Computed values

1. free-standing HfO$_{2}$ slab (parent phase: polar orthorhombic Pca21, orientation: (100), cation layers: 6), polar axis c, 1×2 cell, bare, doped with 1 Si for Hf per 51 Å² cell, dopants in the outermost cation layer: one-shot HSE06 on r2SCAN+rVV10 orbitals and geometries (remark: the same calculation in r2SCAN+rVV10 missed its lab check; the doped film is only metastable; includes the doped film's leaving its phase with the dopants in the middle) segregation energy relative to the film center (negative = favorable) 0.028 eV per Si